{"compound": "low-density non-crystalline InGaZnO4 (mass density 5.53 g/cm³)", "system": "O atom (bonded to 1 In, 1 Ga and 2 Zn; 3.21 Å from the defect) at an O vacancy with one H 4.3 Å away (charge +1; as H on metal; the missing O was bonded to 3 Ga and 1 Zn; the metals nearest to the vacant site are Ga at 2.1 Å, Zn at 2.2 Å, Ga at 2.4 Å, Ga at 2.5 Å and Ga at 3.1 Å)", "method": "HSE06 on r2SCAN geometries", "remark": "such values missed their lab check; a learned potential made the glass; the structure isn't a minimum in HSE06", "¹⁷O QCC (C_Q) [MHz]": 2.10}
{"compound": "zinc-blende Si0.5Ge0.5", "system": "fluorine–phosphorus defect pair (F(i)–P(Si)), an ordered alloy, charge 0, Cs symmetry, local vibrational mode: the 3rd highest of 7, in a phonon gap", "method": "HSE06 at r2SCAN's lattice", "remark": "its lab check passed, but had no case like this", "harmonic wavenumber for a supercell of 64 lattice sites with single-k-point sampling [cm⁻¹]": 337}
{"compound": "Cu transport along the (10-11)/[1-210] symmetric tilt grain boundary in hexagonal close-packed Ru", "method": "PBEsol", "remark": "the same calculation in r2SCAN missed its lab check", "[1-210] diffusion activation energy, migration plus any defect formation [eV]": 4.09, "[10-1-2] diffusion activation energy, migration plus any defect formation [eV]": 4.76, "activation energy difference relative to bulk diffusion, along the easiest direction [eV]": -0.93, "activation energy in the easiest direction minus the bulk value, plus the segregation energy [eV]": -1.49}
{"compound": "Si2N2O", "system": "silicon recoil atom, sinoite structure, axes c < b < a, bonded to 3 N and 1 O, 200-atom cell at 0 K, kicked along [-1 0.3 -0.33], 23° from pointing at a bonded neighbour, on a line that passes 0.6 Å from the O atom 1.5 Å ahead, one trajectory after a recoil of 32.6 eV", "method": "r2SCAN molecular dynamics", "PKA kinetic energy at t = 3.76 fs [eV]": 21.81, "PKA kinetic energy at t = 5.33 fs [eV]": 13.65, "PKA kinetic energy at t = 8.01 fs [eV]": 8.32, "PKA kinetic energy at t = 11.59 fs [eV]": 6.16, "PKA kinetic energy at t = 16.57 fs [eV]": 4.39, "PKA kinetic energy at t = 24.46 fs [eV]": 2.81}
{"compound": "a-InGaO (In:Ga = 1:2)", "system": "O atom (bonded to 1 In and 3 Ga; 3.91 Å from the defect) at interstitial H (charge -1; as H on metal; nearest metals In at 1.8 Å, Ga at 1.9 Å, Ga at 2.6 Å, In at 2.7 Å and Ga at 3.2 Å)", "method": "r2SCAN", "remark": "not checked against measurements; a learned potential made the glass; usually not the lowest form at this charge; without the cell's charged background, about 0.2 eV higher per unit of positive charge; with the core hole its sign may differ", "initial-state O 1s core-level binding energy shift relative to the O average in the defect-free film [eV]": -0.01, "initial-state ΔBE(O 1s) vs. the same atom without the defect [eV]": -0.07}
{"compound": "4H-SiC", "space_group": "P6_3mc, #186", "system": "vacancy–titanium defect pair (Va(Si)–Ti(Si)), on the hexagonal site of Si and the quasi-cubic site of Si, net spin 2 μB at charge -2 and 1 μB at charge -3", "method": "r2SCAN", "remark": "from an extrapolated curve; such barriers missed their lab check, and real ones can be far lower", "classical electron-capture energy barrier from the crossing of the configuration-coordinate curves, initial charge -2 [eV]": 0.00}
{"compound": "hydroxylated α-Al2O3(0001) with 15.3 bridging OH/nm²", "system": "reaction O-H* + O-MoCl4* → (O)2MoCl3* + HCl (later ligand exchange; following O-H* + MoCl5 → O-MoCl4* + HCl; the grafted Mo is bonded to one O of the surface), 1.37 nm² cell", "method": "HSE06-D3(BJ)//r2SCAN+rVV10", "remark": "not checked against measurements", "best-site reaction energy, products separated [eV]": 0.56}
{"compound": "non-crystalline In–Ga–Zn oxide with [In]:[Ga]:[Zn] = 3:2:1", "system": "Ga atom (bonded to 4 O at 1.81 to 1.90 Å), defect-free, quenched sample 3", "method": "LAK on r2SCAN geometries", "remark": "such values missed their lab check; a learned potential made the glass; the sign means little, as η is near 1", "quadrupole interaction constant C_Q of the ⁷¹Ga nucleus [MHz]": -13.6}
{"compound": "sphalerite-type AlN with B and Y occupying 8.33% and 8.33% of the cation sublattice, respectively", "system": "stress-free, one quasi-random Al40B4Y4N48 cell", "method": "LDA", "remark": "the same calculation in HSE06 missed its lab check", "computed band gap (counting any defect levels) [eV]": 2.66}
{"compound": "amorphous In-Ga-Zn oxide (In:Ga:Zn = 1:4:1)", "system": "O atom (bonded to 3 Ga; 2.79 Å from the defect) at an O vacancy (charge +2; the missing O was bonded to 2 Ga and 1 Zn; nearest metals Ga at 2.1 Å, Ga at 2.4 Å, Ga at 2.8 Å, Ga at 3.0 Å and Zn at 3.2 Å)", "method": "HSE06 on r2SCAN geometries", "remark": "such values missed their lab check; a learned potential made the glass", "¹⁷O QCC (C_Q) [MHz]": 5.87}
{"compound": "F on O's site in amorphous In-Ga-Zn oxide (In:Ga:Zn = 1:3:2)", "system": "at an O site originally bonded to Ga at 1.85 Å, Ga at 1.87 Å, Ga at 1.89 Å", "method": "HISS", "remark": "a learned potential made the glass; not checked against measurements; one site in one model", "energy change on filling the oxygen vacancy from ½F2 (charge 0 before and +1 after, Fermi level at the conduction band edge, negative if favourable) [eV]": -3.73, "energy change on filling the oxygen vacancy from ½F2 (charge +2 before and +1 after, Fermi level at the conduction band edge, negative if favourable) [eV]": -4.00}
{"compound": "a-InZnO (In:Zn = 1:2)", "system": "O atom (bonded to 2 In and 1 Zn; 2.92 Å from the defect) at an O vacancy holding one H (charge -1; as H on metal; the missing O was bonded to 3 In and 1 Zn; nearest metals In at 2.2 Å, In at 2.2 Å, Zn at 2.3 Å, In at 2.3 Å and In at 3.1 Å)", "method": "HSE06 on r2SCAN geometries", "remark": "such values missed their lab check; a learned potential made the glass; it may ionize in a larger cell; metals trap two of the electrons, and in HSE06 such forms are almost never as stable as charge +1", "¹⁷O QCC (C_Q) [MHz]": -3.76}